Relaxed structures from a DFT study of these cases:
- an O vacancy with added F near the interface of HfO2 on GaN(0001)
- an O vacancy near the interface of HfO2 on GaN(0001)

They can include metastable forms and reference structures, such as a clean host or a free molecule. Learned potentials proposed many of the starting structures, and made any amorphous part.

A periodic cell (FGa75H4Hf36N75O73, net moment 1 μB), relaxed in r2SCAN:
264
Lattice="11.4785 0 0 -0.4415 11.47 0 0.3635 -0.1144 23.3649" pbc="T T T"
N 6.752 0.45 0.108
N 0.654 1.678 0.14
N 8.952 2.655 0.087
N 5.798 3.407 0.113
N 4.93 6.414 0.148
N 10.287 7.927 0.064
N 1.02 10.296 0.1
N 2.624 3.998 0.232
N 8.049 5.662 0.241
N 1.905 7.101 0.169
N 7.036 8.665 0.182
N 4.202 9.386 0.199
N 3.69 1.017 0.325
N 9.37 10.994 0.304
N 11.066 4.797 0.382
Ga 0.602 8.466 0.684
Ga 8.851 9.133 0.688
Ga 2.831 10.629 0.734
Ga 8.504 0.886 0.793
Ga 10.744 2.896 0.777
Ga 7.553 3.828 0.803
Ga 4.415 4.607 0.765
Ga 9.831 6.222 0.814
Ga 5.874 10.103 0.828
Ga 5.415 1.654 0.874
Ga 1.408 5.365 0.873
Ga 6.663 6.899 0.94
Ga 3.597 7.658 0.899
Ga 2.316 2.24 0.962
Ga -0.287 11.442 0.954
N 0.548 8.428 2.701
N 8.921 9.172 2.698
N 2.768 10.699 2.739
N 8.506 0.798 2.752
N 5.408 1.565 2.805
N 10.716 3.042 2.755
N 7.608 3.848 2.764
N 4.489 4.606 2.756
N 1.416 5.363 2.823
N 9.811 6.136 2.762
N 6.709 6.887 2.844
N 3.625 7.658 2.832
N 5.865 10.002 2.787
N 0.104 -0.007 2.851
N 2.311 2.278 2.874
Ga 6.747 0.297 3.422
Ga 3.649 0.992 3.426
Ga 8.939 2.57 3.405
Ga 5.831 3.357 3.408
Ga 2.745 4.088 3.434
Ga 11.128 4.84 3.404
Ga 8.053 5.619 3.431
Ga 4.931 6.37 3.439
Ga 1.843 7.158 3.418
Ga 10.263 7.936 3.373
Ga 7.172 8.698 3.401
Ga 4.096 9.452 3.401
Ga 1.017 10.176 3.406
Ga 9.349 10.944 3.394
Ga 0.537 1.783 3.466
N 10.247 7.903 5.341
N 9.36 10.942 5.349
N 6.736 0.255 5.364
N 3.636 1.002 5.369
N 0.526 1.782 5.4
N 8.936 2.547 5.365
N 5.838 3.323 5.357
N 2.741 4.079 5.384
N 11.121 4.836 5.366
N 8.046 5.611 5.378
N 4.946 6.372 5.382
N 1.847 7.137 5.375
N 7.165 8.666 5.357
N 4.08 9.425 5.36
N 0.984 10.181 5.364
Ga 11.566 -0.017 5.99
Ga 8.497 0.753 6.001
Ga 5.407 1.524 5.974
Ga 2.308 2.281 5.99
Ga 10.69 3.064 6.034
Ga 7.607 3.82 5.994
Ga 4.511 4.589 6.001
Ga 1.408 5.351 6.007
Ga 9.813 6.124 6.008
Ga 6.712 6.889 6.008
Ga 3.618 7.647 6.003
Ga 0.523 8.403 6.011
Ga 8.923 9.166 6.012
Ga 5.843 9.936 5.997
Ga 2.752 10.687 5.997
N 11.56 -0.013 7.94
N 5.411 1.494 7.908
N 2.306 2.268 7.933
N 7.608 3.801 7.942
N 4.515 4.573 7.94
N 5.831 9.911 7.945
N 2.741 10.678 7.941
N 8.494 0.726 7.952
N 10.696 3.054 8.001
N 1.405 5.335 7.97
N 9.803 6.108 7.967
N 6.701 6.876 7.964
N 3.606 7.626 7.96
N 0.508 8.387 7.966
N 8.916 9.158 7.968
Ga 3.648 0.999 8.54
Ga 5.828 3.272 8.538
Ga 2.752 4.052 8.549
Ga 6.718 0.217 8.577
Ga 0.554 1.752 8.591
Ga 8.916 2.506 8.571
Ga 11.121 4.854 8.638
Ga 8.028 5.597 8.577
Ga 4.931 6.354 8.6
Ga 1.842 7.122 8.6
Ga 10.219 7.887 8.64
Ga 7.152 8.659 8.632
Ga 4.069 9.408 8.588
Ga 0.963 10.183 8.557
Ga 9.376 10.928 8.627
N 6.722 0.188 10.518
N 3.672 0.992 10.465
N 8.909 2.473 10.535
N 5.826 3.236 10.462
N 2.778 4.026 10.483
N 8 5.574 10.519
N 4.045 9.402 10.538
N 0.95 10.184 10.486
N 0.577 1.753 10.563
N 11.124 4.853 10.647
N 4.896 6.339 10.563
N 1.813 7.105 10.575
N 10.202 7.875 10.595
N 7.136 8.656 10.585
N 9.393 10.919 10.587
Ga 7.564 3.774 11.033
Ga 8.463 0.659 11.149
Ga 2.388 2.25 11.112
Ga 10.684 3.025 11.055
Ga 4.539 4.511 11.134
Ga 1.489 5.272 11.146
Ga 0.486 8.433 11.115
Ga 2.72 10.699 11.072
Ga 11.591 -0.039 11.235
Ga 5.424 1.471 11.177
Ga 6.689 6.869 11.152
Ga 3.577 7.64 11.181
Ga 5.788 9.921 11.242
Ga 9.718 6.114 11.288
Ga 8.894 9.148 11.343
O 10.58 2.798 12.905
O 7.499 3.636 12.889
O 4.794 4.156 12.95
H 8.862 9.25 12.893
O 2.482 10.986 12.852
O 5.438 1.17 12.983
O 2.508 2.315 12.993
O 2.085 5.262 12.953
O 9.243 6.251 13.047
O 6.419 6.816 12.985
O 0.629 8.598 12.982
O 0.31 0.051 13.106
O 8.327 0.59 13.064
O 3.383 7.841 13.056
O 5.651 9.882 13.094
Hf 0.683 1.918 13.92
Hf 8.803 2.448 13.884
Hf 1.533 7.026 13.923
Hf 3.932 0.746 14.142
Hf 6.451 5.029 14.107
Hf 5.12 7.973 14.161
Hf 1.18 10.171 14.328
Hf 3.358 4.334 14.364
Hf 6.825 11.062 14.546
O 4.699 5.976 14.599
O 11.409 5.966 14.658
O 8.875 4.103 15.016
Hf 9.383 6.216 14.989
O 6.753 9.012 14.999
O 1.431 3.422 15.08
O 1.848 0.813 15.152
O 3.027 10.427 15.162
O 10.425 1.837 15.345
O 3.999 2.456 15.383
O 7.675 1.708 15.474
O 2.406 5.909 15.46
O 1.344 8.299 15.473
O 5.561 0.261 15.573
O 7.379 6.271 15.569
O 5.939 4.051 15.8
O 11.277 10.207 15.788
O 8.457 10.755 15.905
O 4.161 8.284 15.956
O 9.649 7.96 16.199
Hf 0.666 4.91 16.29
Hf 10.643 0.2 16.683
Hf 5.992 2.15 16.696
Hf 7.784 8.85 16.674
O 9.905 5.29 16.798
Hf 2.51 2.057 16.86
Hf 9.299 3.147 16.875
Hf 4.126 10.216 16.874
Hf 2.969 7.06 17.125
Hf -0.022 8.591 17.147
O 2.377 4.122 17.244
O 6.118 10.021 17.259
Hf 6.548 5.421 17.438
O 4.498 5.713 17.361
O 0.709 6.567 17.456
O 3.502 0.414 17.587
O 0.822 1.283 17.617
O 7.478 3.45 17.57
O 11.253 3.657 17.619
O 6.897 7.449 17.879
O 2.024 8.886 17.899
O 9.74 1.462 18.018
O 4.242 2.627 18.174
O 10.626 10.218 18.176
O 6.222 0.985 18.379
F 4.343 8.08 18.412
O 8.196 9.573 18.662
Hf 10.283 5.614 18.775
O 8.33 5.751 18.817
Hf 3.623 4.503 18.854
O 4.312 10.349 19.004
O 10.419 7.627 19.067
Hf 11.487 2.357 19.234
O 2.73 6.347 19.221
Hf 6.411 10.612 19.196
O 5.722 4.744 19.259
Hf 4.343 0.923 19.588
O 1.806 3.347 19.585
O 9.958 3.734 19.62
Hf 7.876 7.569 19.708
Hf 2.932 8.923 19.719
Hf 9.655 10.486 19.935
O 11.43 0.585 20.27
O 8.406 0.184 20.442
O 6.397 8.903 20.391
O 2.362 10.673 20.426
O 5.798 0.028 20.85
O 5.493 2.433 20.764
O 1.356 7.927 20.786
O 3.76 4.627 21.035
O 9.979 5.925 21.042
O 9.041 8.728 20.964
O 2.831 1.528 21.117
O 7.851 3.42 21.247
Hf 6.004 4.348 21.153
O 6.838 6.44 21.154
Hf 10.857 7.819 21.244
O 3.99 7.9 21.156
O 11.152 9.867 21.231
O 11.443 2.846 21.389
Hf 2.597 6.396 21.371
Hf 7.112 1.342 21.52
Hf 1.435 -0.064 21.577
Hf 9.8 3.959 21.605
O 1.086 5.19 21.644
Hf 1.952 3.309 21.652
Hf 5.782 8.022 22.049
H 8.249 5.799 22.625
H 4.018 1.026 22.674
H 9.81 10.891 22.655

A periodic cell (FGa75H4Hf36N75O73, charge -1), relaxed in r2SCAN:
264
Lattice="11.4785 0 0 -0.4415 11.47 0 0.3635 -0.1144 23.3649" pbc="T T T"
N 8.878 2.526 0.043
N 5.823 3.325 0.07
N 2.57 3.941 0.12
N 4.907 6.339 0.06
N 1.828 7.011 0.131
N 10.235 7.863 0.12
N 6.745 0.408 0.156
N 0.566 1.567 0.172
N 10.927 4.705 0.182
N 6.981 8.632 0.205
N 4.157 9.328 0.2
N 0.971 10.231 0.163
N 3.649 0.955 0.322
N 7.998 5.639 0.296
N 9.321 10.907 0.36
Ga 4.385 4.529 0.683
Ga 0.557 8.406 0.711
Ga 8.792 9.067 0.732
Ga 2.781 10.566 0.746
Ga 10.676 2.867 0.769
Ga 7.571 3.781 0.788
Ga 1.252 5.245 0.771
Ga 3.551 7.564 0.846
Ga 5.834 10.072 0.841
Ga 8.479 0.799 0.865
Ga 5.385 1.581 0.87
Ga 2.24 2.182 0.894
Ga 9.811 6.106 0.859
Ga 6.61 6.861 0.918
Ga -0.349 11.358 1.002
N 4.445 4.544 2.692
N 1.35 5.288 2.745
N 0.507 8.365 2.714
N 8.872 9.113 2.733
N 2.729 10.645 2.749
N 8.466 0.737 2.812
N 5.362 1.516 2.806
N 2.262 2.226 2.825
N 10.661 2.971 2.76
N 7.575 3.793 2.761
N 9.768 6.082 2.798
N 6.655 6.835 2.833
N 3.576 7.589 2.787
N 5.816 9.952 2.8
N -0.384 11.395 2.896
Ga 6.694 0.248 3.437
Ga 3.599 0.95 3.412
Ga 8.898 2.518 3.426
Ga 5.79 3.309 3.387
Ga 2.694 4.033 3.383
Ga 11.08 4.77 3.394
Ga 8.005 5.57 3.429
Ga 4.882 6.304 3.409
Ga 1.795 7.074 3.384
Ga 10.22 7.877 3.386
Ga 7.119 8.64 3.409
Ga 4.048 9.386 3.388
Ga 0.981 10.117 3.415
Ga 9.307 10.882 3.433
Ga 0.493 1.729 3.457
N 5.795 3.286 5.344
N 2.702 4.035 5.347
N 10.211 7.864 5.349
N 4.039 9.375 5.349
N 6.692 0.217 5.379
N 3.596 0.964 5.362
N 0.495 1.74 5.399
N 8.892 2.51 5.385
N 11.088 4.791 5.361
N 8.002 5.568 5.38
N 4.903 6.32 5.357
N 1.81 7.084 5.352
N 7.125 8.62 5.366
N 0.952 10.136 5.369
N 9.324 10.898 5.38
Ga 8.459 0.713 6.009
Ga 5.362 1.493 5.977
Ga 2.274 2.246 5.99
Ga 10.657 3.021 6.029
Ga 7.558 3.782 6.002
Ga 4.463 4.544 5.991
Ga 1.376 5.301 5.999
Ga 9.776 6.083 5.996
Ga 6.664 6.843 6.004
Ga 3.58 7.597 5.987
Ga 0.49 8.36 6.005
Ga 8.887 9.12 6.023
Ga 5.8 9.893 5.992
Ga 2.718 10.646 5.993
Ga 11.097 11.411 5.996
N 5.375 1.478 7.918
N 2.282 2.241 7.939
N 4.468 4.541 7.933
N 3.585 7.594 7.942
N 5.8 9.886 7.937
N 2.713 10.647 7.938
N 11.098 11.427 7.947
N 8.469 0.699 7.957
N 10.665 3.026 7.992
N 7.558 3.775 7.955
N 1.38 5.303 7.965
N 9.77 6.087 7.954
N 6.658 6.843 7.963
N 0.477 8.369 7.956
N 8.891 9.128 7.976
Ga 6.689 0.195 8.562
Ga 3.618 0.961 8.554
Ga 0.526 1.726 8.588
Ga 8.884 2.486 8.563
Ga 5.773 3.258 8.569
Ga 2.72 4.021 8.585
Ga 11.086 4.833 8.62
Ga 8.001 5.576 8.569
Ga 4.89 6.311 8.611
Ga 1.814 7.107 8.577
Ga 10.199 7.86 8.648
Ga 7.123 8.63 8.615
Ga 4.04 9.377 8.58
Ga 0.942 10.156 8.576
Ga 9.357 10.9 8.63
N 6.711 0.18 10.497
N 3.656 0.949 10.485
N 8.882 2.473 10.523
N 5.76 3.243 10.507
N 2.734 3.997 10.531
N 7.984 5.569 10.51
N 1.792 7.125 10.517
N 4.038 9.379 10.524
N 0.94 10.179 10.514
N 0.548 1.742 10.553
N 11.074 4.852 10.605
N 4.863 6.294 10.577
N 10.191 7.865 10.61
N 7.123 8.637 10.559
N 9.386 10.907 10.589
Ga 10.666 3.027 11.031
Ga 7.526 3.772 11.007
Ga 8.455 0.657 11.123
Ga 2.358 2.205 11.126
Ga 1.425 5.3 11.119
Ga 6.659 6.853 11.116
Ga 0.479 8.423 11.145
Ga 2.715 10.656 11.122
Ga 5.416 1.452 11.167
Ga 3.553 7.614 11.163
Ga 5.785 9.907 11.202
Ga 11.58 -0.037 11.266
Ga 4.462 4.496 11.284
Ga 9.696 6.105 11.305
Ga 8.874 9.137 11.338
O 10.587 2.848 12.882
O 7.466 3.683 12.857
O 1.894 5.44 12.865
H 8.827 9.245 12.888
O 2.615 10.807 12.947
O 8.368 0.637 13.02
O 5.52 1.174 12.987
O 2.521 2.004 12.997
O 6.457 6.82 12.951
O 3.419 7.851 13.022
O 0.647 8.621 13.025
O 5.728 9.897 13.05
O 0.381 0.1 13.12
O 4.689 4.219 13.128
O 9.259 6.254 13.085
Hf 8.795 2.491 13.841
Hf 1.614 7.051 13.925
Hf 0.695 2.065 13.95
Hf 3.966 0.8 14.083
Hf 6.515 5.101 14.08
Hf 5.156 8.079 14.127
Hf 1.127 10.21 14.365
Hf 6.868 11.134 14.514
O 4.84 6.154 14.697
O 1.562 3.646 14.835
O 11.437 6.068 14.764
Hf 3.674 4.449 14.947
O 8.838 4.16 14.97
Hf 9.433 6.187 15.025
O 6.724 9.091 15.08
O 10.314 1.926 15.283
O 7.633 1.794 15.407
O 2.797 10.798 15.406
O 5.606 0.27 15.536
O 1.312 0.951 15.479
O 3.903 2.303 15.54
O 2.468 6.064 15.509
O 7.408 6.202 15.597
O 1.385 8.381 15.601
O 5.672 4.079 15.735
O 4.07 8.552 15.748
O 11.077 10.114 15.669
O 8.435 10.873 15.851
Hf 0.761 4.91 16.271
O 9.512 7.898 16.279
Hf 10.989 0.352 16.61
Hf 6.007 2.205 16.694
Hf 7.819 9.106 16.713
Hf 9.347 3.139 16.816
O 10.043 5.11 16.845
Hf 4.173 10.328 16.901
O 2.66 4.188 17.024
Hf 2.504 2.067 17.138
Hf 2.869 7.406 17.117
Hf 11.318 8.641 17.144
O 11.611 3.277 17.247
O 4.544 5.991 17.33
O 7.472 3.574 17.43
Hf 6.598 5.624 17.435
O 6.131 10.19 17.42
O 0.563 6.529 17.545
O 3.667 0.524 17.824
O 0.995 0.978 17.917
O 6.893 7.624 17.881
O 9.856 1.512 17.987
O 10.535 10.309 18.081
O 4.444 2.817 18.204
O 4.005 8.68 18.166
O 1.562 8.889 18.161
O 6.344 1.11 18.404
O 8.205 9.718 18.743
Hf 3.75 4.745 18.75
O 8.344 5.9 18.753
Hf 10.317 5.856 18.754
O 2.753 6.502 19.142
O 10.255 7.855 19.096
Hf 11.548 2.329 19.162
O 2.006 3.166 19.279
O 5.78 4.969 19.269
F 4.404 10.6 19.327
Hf 6.553 10.819 19.334
O 10.286 3.949 19.486
Hf 4.598 1.282 19.682
Hf 7.916 7.735 19.681
Hf 2.786 8.945 19.767
Hf 9.731 10.571 19.932
O 11.495 0.604 20.277
O 6.379 9.059 20.424
O 8.55 0.357 20.503
O 5.76 2.673 20.721
O 2.393 10.576 20.724
O 1.27 7.906 20.842
O 5.992 0.31 20.942
O 3.764 4.699 20.928
O 9.994 6.067 20.981
O 3.005 1.565 21.109
Hf 6.222 4.573 21.15
O 6.915 6.596 21.136
O 3.971 7.882 21.098
O 9.004 8.871 21.052
O 1.075 5.133 21.193
O 11.649 2.789 21.272
O 8.084 3.707 21.285
O 11.154 9.947 21.303
Hf 2.135 3.367 21.427
Hf 2.532 6.415 21.361
Hf 10.784 7.931 21.351
Hf 10.195 4.135 21.581
Hf 1.431 -0.006 21.657
Hf 7.334 1.596 21.674
Hf 5.745 8.089 22.013
H 4.02 0.932 22.668
H 8.301 5.716 22.659
H 9.75 10.818 22.711

A periodic cell (FGa75H4Hf36N75O73, charge -1), relaxed in r2SCAN:
264
Lattice="11.4785 0 0 -0.4415 11.47 0 0.3635 -0.1144 23.3649" pbc="T T T"
N 6.721 0.42 0.101
N 8.914 2.617 0.101
N 5.744 3.423 0.107
N 10.27 7.875 0.098
N 0.986 10.277 0.097
N 0.572 1.643 0.159
N 2.553 4.008 0.179
N 10.946 4.748 0.192
N 4.859 6.417 0.214
N 1.85 7.058 0.175
N 7.007 8.628 0.223
N 4.157 9.361 0.216
N 3.648 1.011 0.312
N 8.002 5.64 0.289
N 9.331 10.944 0.297
Ga 0.561 8.453 0.699
Ga 8.833 9.082 0.685
Ga 2.785 10.62 0.73
Ga 8.487 0.855 0.794
Ga 5.379 1.65 0.838
Ga 10.7 2.934 0.81
Ga 7.522 3.799 0.798
Ga 4.347 4.609 0.764
Ga 1.242 5.306 0.819
Ga 9.821 6.138 0.848
Ga 5.842 10.077 0.841
Ga 2.242 2.228 0.911
Ga 3.538 7.638 0.938
Ga -0.331 11.416 0.946
Ga 6.62 6.864 0.973
N 0.516 8.405 2.714
N 8.889 9.143 2.71
N 2.734 10.682 2.74
N 8.471 0.767 2.756
N 5.376 1.547 2.782
N 2.271 2.263 2.842
N 10.676 3.01 2.793
N 7.569 3.821 2.771
N 4.439 4.584 2.758
N 1.352 5.333 2.788
N 9.771 6.113 2.8
N 5.827 9.978 2.798
N 6.666 6.86 2.875
N 3.574 7.638 2.861
N -0.372 11.43 2.855
Ga 6.709 0.279 3.415
Ga 3.613 0.984 3.403
Ga 8.902 2.542 3.409
Ga 5.79 3.337 3.399
Ga 2.689 4.069 3.417
Ga 11.081 4.809 3.415
Ga 8.019 5.592 3.444
Ga 4.886 6.344 3.447
Ga 1.792 7.118 3.418
Ga 10.229 7.908 3.382
Ga 7.141 8.673 3.405
Ga 4.056 9.435 3.41
Ga 0.985 10.154 3.407
Ga 9.318 10.915 3.394
Ga 0.503 1.754 3.457
N 6.709 0.235 5.362
N 3.612 0.985 5.356
N 0.509 1.758 5.399
N 8.908 2.525 5.375
N 5.809 3.303 5.355
N 2.711 4.059 5.38
N 11.101 4.816 5.381
N 8.021 5.587 5.394
N 4.918 6.347 5.393
N 1.821 7.107 5.382
N 10.228 7.882 5.356
N 7.142 8.643 5.366
N 4.054 9.403 5.37
N 0.964 10.156 5.369
N 9.338 10.92 5.353
Ga 8.474 0.731 5.996
Ga 5.38 1.505 5.968
Ga 2.288 2.261 5.989
Ga 10.672 3.04 6.027
Ga 7.577 3.798 5.998
Ga 4.483 4.565 6.005
Ga 1.385 5.326 6.023
Ga 9.792 6.101 6.014
Ga 6.686 6.864 6.011
Ga 3.591 7.621 6.009
Ga 0.505 8.379 6.02
Ga 8.902 9.144 6.012
Ga 5.819 9.914 5.995
Ga 2.73 10.673 5.995
Ga 11.106 11.431 5.984
N 11.554 -0.031 7.934
N 8.484 0.708 7.947
N 5.397 1.477 7.905
N 2.302 2.249 7.938
N 7.589 3.783 7.948
N 5.818 9.888 7.944
N 2.732 10.662 7.941
N 10.695 3.04 7.995
N 4.505 4.551 7.95
N 1.401 5.316 7.991
N 9.795 6.087 7.978
N 6.687 6.851 7.97
N 3.597 7.6 7.971
N 0.506 8.366 7.98
N 8.907 9.136 7.967
Ga 6.706 0.198 8.562
Ga 3.642 0.978 8.552
Ga 0.546 1.735 8.588
Ga 8.915 2.496 8.553
Ga 5.814 3.248 8.553
Ga 2.747 4.029 8.569
Ga 8.02 5.578 8.582
Ga 4.923 6.33 8.621
Ga 1.839 7.102 8.627
Ga 10.212 7.868 8.642
Ga 7.145 8.632 8.624
Ga 4.053 9.385 8.586
Ga 0.955 10.169 8.559
Ga 9.372 10.909 8.613
Ga 11.116 4.835 8.652
N 6.725 0.164 10.498
N 3.682 0.967 10.48
N 8.927 2.476 10.504
N 5.824 3.204 10.483
N 2.791 4 10.504
N 8.009 5.557 10.525
N 4.038 9.378 10.534
N 0.951 10.178 10.488
N 0.579 1.74 10.555
N 4.907 6.312 10.593
N 1.827 7.092 10.613
N 10.204 7.865 10.596
N 7.143 8.623 10.572
N 9.401 10.907 10.566
N 11.137 4.843 10.666
Ga 7.572 3.753 11.023
Ga 8.478 0.668 11.089
Ga 2.388 2.221 11.124
Ga 10.694 3.012 11.069
Ga 0.486 8.429 11.115
Ga 2.72 10.677 11.088
Ga 11.591 -0.043 11.24
Ga 5.438 1.431 11.202
Ga 4.548 4.484 11.184
Ga 1.509 5.248 11.181
Ga 6.702 6.844 11.176
Ga 3.602 7.624 11.226
Ga 5.792 9.886 11.193
Ga 9.726 6.105 11.3
Ga 8.895 9.143 11.33
O 10.614 2.798 12.92
O 7.527 3.626 12.867
H 8.846 9.271 12.876
O 2.497 10.944 12.872
O 8.351 0.671 12.962
O 5.498 1.046 13.012
O 2.517 2.248 12.993
O 4.846 4.13 13
O 2.168 5.263 12.964
O 6.481 6.783 13.02
O 0.638 8.618 12.973
O 5.686 9.801 13.041
O 0.32 0.07 13.108
O 9.242 6.304 13.054
O 3.469 7.835 13.106
Hf 8.824 2.455 13.907
Hf 1.586 7.048 13.866
Hf 0.71 1.918 13.962
Hf 3.932 0.697 14.172
Hf 6.561 4.991 14.161
Hf 5.243 7.95 14.23
Hf 1.151 10.187 14.358
Hf 6.789 11.084 14.352
Hf 3.47 4.34 14.457
O 4.783 5.975 14.646
O 11.428 6.019 14.602
O 1.487 3.449 15.045
O 8.746 4.199 14.978
Hf 9.391 6.324 14.996
O 6.836 9.054 15.005
O 1.9 0.822 15.173
O 3.032 10.396 15.194
O 7.6 1.694 15.366
O 10.394 1.98 15.415
O 4.043 2.389 15.425
O 2.446 5.952 15.41
O 1.367 8.334 15.43
O 8.564 10.856 15.445
O 5.584 0.19 15.579
O 7.377 6.292 15.697
O 5.908 4.012 15.802
O 11.264 10.301 15.812
O 4.297 8.256 16.107
Hf 0.725 4.94 16.211
O 9.73 8.028 16.206
Hf 8.055 9.299 16.636
Hf 6.033 2.085 16.679
O 10.046 5.342 16.692
Hf 10.527 0.242 16.835
Hf 2.554 2.032 16.934
Hf 9.395 3.312 16.858
Hf 4.181 10.217 16.88
Hf 3.014 7.003 17.087
Hf 0.082 8.618 17.118
O 2.492 4.148 17.163
O 4.556 5.694 17.343
O 6.201 9.843 17.268
O 0.828 6.574 17.411
O 7.515 3.417 17.531
Hf 6.578 5.34 17.456
O 0.816 1.325 17.597
O 3.511 0.345 17.688
O 11.367 3.837 17.689
O 2.254 8.87 17.828
O 8.518 11.016 17.903
O 9.859 1.806 18.061
O 4.287 2.594 18.197
O 10.88 10.169 18.206
O 6.174 0.813 18.324
F 6.372 7.176 18.454
O 8.446 5.904 18.559
Hf 10.449 5.681 18.727
O 8.245 8.931 18.716
Hf 3.687 4.498 18.845
O 4.446 9.985 18.966
O 2.979 6.547 19.148
O 10.773 7.636 19.118
Hf 11.489 2.404 19.231
Hf 6.567 10.448 19.167
O 5.772 4.605 19.263
O 1.915 3.309 19.485
Hf 4.414 0.835 19.607
O 10.07 3.912 19.682
Hf 2.894 8.923 19.749
Hf 9.667 10.329 19.814
Hf 7.967 7.344 19.96
O 11.394 0.569 20.217
O 2.427 10.728 20.402
O 8.468 0.031 20.49
O 6.545 8.859 20.543
O 5.879 -0.094 20.765
O 5.532 2.303 20.784
O 1.47 7.996 20.917
O 3.783 4.636 21.01
O 9.73 6.06 20.973
O 9.131 8.666 21.03
O 2.799 1.557 21.142
O 4.054 7.908 21.082
Hf 6.061 4.226 21.184
O 1.089 5.313 21.167
O 11.208 9.838 21.168
O 11.497 2.848 21.348
O 7.916 3.37 21.264
O 6.748 6.293 21.28
Hf 10.946 7.786 21.275
Hf 1.389 -0.026 21.528
Hf 7.188 1.222 21.493
Hf 1.968 3.381 21.55
Hf 2.656 6.422 21.451
Hf 9.91 4.042 21.681
Hf 5.754 7.999 22.103
H 9.756 10.846 22.645
H 3.963 1.018 22.662
H 8.203 5.763 22.67
